Q: What does RPBE give for F_i at the NiSi2(111)/3C-SiC(111) CSL interface (both surfaces Si-terminated) (A = 1.13 nm² per solute, coincidence lattice of 9:13 surface meshes, azimuthal rotation 13.9°, SiC strained by 2.9% and 2.9%) (remark: not checked against measurements; an idealized interface, with no sites tried inside the SiC)?
A: The interstitial segregation energy from bulk NiSi2 at the lowest-energy segregation site (negative if exothermic) is -2.22 eV.